At the BEEF-vdW on rev-vdW-DF2 geometries level, an ordered monolayer of the alcohol C18H38O (R-OH → RO* + ½ H2, R = octadecyl) on clean Ir(111) (molecules packed at 3.93 per nm², 1 to a cell) (remark: not checked against measurements; a thicker slab probably binds a little more strongly) shows a ΔE<sub>rxn</sub> per molecule (vs uncoated surface + gas, negative if favourable) of -0.87 eV.

According to BEEF-vdW on rev-vdW-DF2 geometries, an ordered monolayer of the thiol C4H10S (R-SH → RS* + H*, R = butyl, H* on a surface anion) on bare m-ZrO<sub>2</sub>(001) surface (molecules packed at 3.73 per nm², 1 to a cell) (remark: not checked against measurements; the surface may rebuild to a lower form) has a ΔE<sub>rxn</sub> per molecule (vs uncoated surface + gas, negative if favourable) of -0.96 eV.

At the rev-vdW-DF2 level, an ordered monolayer of the amine C18H39N (R-NH2 → RNH2*, R = octadecyl) on clean Ag(111) (molecules packed at 3.97 per nm², 2 to a cell) (remark: not checked against measurements; not every molecule is bonded to the surface) shows a ΔE<sub>rxn</sub> per molecule (vs uncoated surface + gas, negative if favourable) of -1.91 eV and a monolayer formation energy per unit area from the uncoated surface and the gas (negative if favourable) of -7.6 eV/nm².

According to BEEF-vdW on rev-vdW-DF2 geometries, an ordered monolayer of the alkyne C20H38 (R-C≡CH → RCC* + ½ H2, R = octadecyl) on bare Ni(111) (4.81 molecules per nm², 1 per cell) (remark: not checked against measurements) has a ΔE<sub>rxn</sub> per molecule (vs uncoated surface + gas, negative if favourable) of -2.24 eV and a work function of the bare surface of 5.27 eV.